{"formula": "amorphous InGaZnO4 of low density (5.53 g/cm³)", "case": "Ga atom (bonded to 4 O; 3.66 Å from the defect) at an O vacancy (charge +2; the missing O was bonded to 2 In and 1 Ga; nearest metals In at 2.2 Å, Ga at 2.3 Å, In at 2.4 Å, In at 3.3 Å and Ga at 3.6 Å)", "xc": "DFT-r2SCAN", "remark": "not checked against measurements; a learned potential made the glass; without the cell's charged background, about 0.2 eV higher per unit of positive charge; with the core hole its sign may differ", "initial-state ΔBE(Ga 1s) vs. the Ga mean in the defect-free film [eV]": 0.21, "Ga 1s BE shift (initial state only, same atom, defective minus pristine) [eV]": 0.00}